First-principles data

We ran HSE06 on N on S's site next to a vacancy of W in 2H-WS2 (space group P63/mmc) (2H polytype, at the measured lattice, charge 0, Cs symmetry) and found that its d(N–S) at the defect is 1.794 Å.